Computed values

HISS gives the tetragonal Zn7Al (100) surface [I4/mmm, #139] (9.7 Å thick layer) (remark: doubtful: it includes the strain energy of another functional's geometry) an E_surf of 1.02 J/m2. PBEsol predicts that Sn substituting for W in WRh3 [P63/mmc] (1 in 6) has a ΔE_sub of 0.04 eV. r2SCAN+D4 predicts that Ba substituting for K (9-fold site) in K2HZnSbS4 [P-1] (1 in 8) (remark: doubtful: a missing or small moment may come from starting with too little spin, or none) has a ΔE_sub of -0.78 eV. PBEsol predicts that the hexagonal Zr3Ru2NiGa3 (10-10) surface [P-62m, #189] (18.4 Å thick layer) has a near-Fermi-level density of states (DOS, window half-width ≈ 0.2 eV) of 0.660 states/eV per atom. mBEEF gives Ti6Ir7Al16 [Fm-3m] a formation energy of -0.86 eV atom⁻¹. r2SCAN+D3(BJ) predicts that a sheet of ScAgP2Se6 [P-31c] (3 layers) has a cleavage energy of 0.32 J/m2. r2SCAN predicts that Zn_In^0 in monoclinic Mg5ZnIn2 [C2/m, #12] (32-atom host supercell) has a near-Fermi-level density of states (DOS, window half-width ≈ 0.4 eV) of 0.362 states/eV per atom. r2SCAN+SOC gives P_S in trigonal Ti3AgS6 [P-31c, #163] (substitution level 1/24) (remark: doubtful: it includes the strain energy of another functional's geometry) a ΔE_sub of 1.57 eV. M05-2X predicts that Fe substituting for Co in HCoOCl [P63mc] (12.5% Fe) has a total magnetization of the cell of 25 μB and a largest local spin magnetic moment μ_spin of 3.721 μB. r2SCAN gives Ge_Ga (site 6 of 7) in monoclinic InGa7P5As3 [Cm, #8] (7.14% Ge-doped) (remark: doubtful: the k-mesh, or the interpolation on it, may be too coarse) a ⟨dNN⟩ (dopant site, 4-fold coordination) of 2.434 Å. PET-OMat-S (machine-learned potential) predicts that Va_Zr^0 in tetragonal ZrNb2Al [P4/mmm, #123] (32-site supercell, all Δμ = 0 relative to the elemental phases) has a formation enthalpy of 2.96 eV. vdW-DF-cx gives the (110) surface of W3Cr [Fm-3m] (4.4 Å film) (remark: doubtful) a near-Fermi-level density of states (DOS, window half-width ≈ 0.2 eV) of 0.954 states/eV per atom. HSE12 gives the tetragonal CaRhSb2 (100) surface [P4/nmm, #129] (10.8 Å thick layer) (remark: doubtful: it includes the strain energy of another functional's geometry) an E_surf of 0.72 J/m2. r2SCAN gives Va_Pd^0 in rhombohedral Ba2PtPdGa6 [R-3m, #166] (40-site supercell, all Δμ = 0 relative to the elemental phases) a formation enthalpy of 1.78 eV. LDA predicts that the tetragonal IrRh3 (100) surface [I4/mmm, #139] (5.7 Å thick layer) (remark: doubtful: it includes the strain energy of another functional's geometry) has an E_surf of 3.10 J/m2. r2SCAN gives B substituting for C (next to 2 Hf and 4 Zr) in HfZr6C2N5 [Imm2] (1 in 4) an a-axis lattice constant of 3.273 Å, a unit-cell edge length b of 4.618 Å, a c-axis length of 22.93 Å, a ⟨dNN⟩ (dopant site, 6-fold coordination) of 2.321 Å and a change in average atomic volume of 0.800 %.